First-principles data

the aqueous conversion of [Sn(NH2OH)(OH)4(H2O)] (distorted octahedral, singlet, ligand bound by 1 amine N, protonated at O on N) to [Sn(NH2OH)(OH)4] (trigonal bipyramidal, singlet, ligand bound by 1 amine N, protonated at O on N), balanced by liquid water; ligand, in any protonation state: hydroxylamine / LC-ωPBE-D3(BJ)/SMD//B3LYP-D4 with no outer waters (remark: not checked against measurements) / ΔG⦵ at 25 °C 5.3 kJ mol⁻¹
α-Al2O3, Sb_Al, charge -2, Sb relaxed off the site, no free-carrier scattering, averaged over directions / HSE06 (partly with r2SCAN force constants) + T-matrix and Boltzmann transport (remark: the same calculation in r2SCAN missed its lab check on dopants that give free carriers; the defect's scattering is probably a little low; may not be converged in the phonon mesh; the change in the bonds probably reaches beyond the atoms calculated) / κph (T = 300 K, n_def = 1 × 10¹⁷ cm⁻³) 37.3 W m⁻¹ K⁻¹ / κph (T = 300 K, n_def = 1 × 10¹⁸ cm⁻³) 36.9 W m⁻¹ K⁻¹ / phononic thermal conductivity at 300 K with 1 × 10¹⁹ defects per cubic centimetre 33.9 W m⁻¹ K⁻¹ / κL at 300 K with 1 × 10²⁰ defects/cm³ 22.5 W m⁻¹ K⁻¹ / κL at 300 K with 1 × 10²¹ defects/cm³ 9.56 W m⁻¹ K⁻¹